DFT results

When a freestanding 0.75-nm-thick (101)-oriented thin film of CuAl₂ (I4/mcm) (12 atomic layers thick, Al surface and Cu subsurface layers on each side, 0.34 Å apart before relaxation) is calculated with PBEsol on rescaled r2SCAN geometries (remark: not checked against measurements), the excess energy over the bulk crystal (0 K) is 0.314 eV/atom and the excess energy per nominal surface area (0 K) is 1.31 J/m².
When a free-standing 4.95 nm thick (111) film of Cu (Fm-3m) (24 atomic layers) is calculated with r²SCAN (remark: not checked against measurements), the excess energy over the bulk crystal (0 K) is 0.044 eV/atom and the excess energy per nominal surface area (0 K) is 1.54 J/m².
When a free-standing 0.42 nm thick (100) film of CoAl (Pm-3m) (3 atomic layers, both faces Al-terminated) is calculated with GGA-PBEsol (remark: not checked against measurements), the excess energy over the bulk crystal (0 K, surplus atoms referred to Al metal) is 0.474 eV/atom and the excess energy per nominal surface area (0 K, surplus atoms referred to Al metal) is 1.43 J/m².
We ran PBEsol on rescaled r2SCAN geometries on a free-standing [010] NW (diameter 0.57 nm) of Ni₂Si (Pnma) (9-atom Ni₆Si₃ repeat unit) (remark: not checked against measurements) and found that its excess energy over the bulk crystal (0 K) is 1.182 eV/atom and its excess energy per nominal surface area (0 K) is 2.56 J/m².